With N12, we obtain for BiSbNb2O8 (P-1) (remark: doubtful: it includes the strain energy of another functional's geometry) an excess enthalpy over a mechanical mixture of P-1 BiNbO4 and P-1 SbNbO4 of -5.734 meV per atom.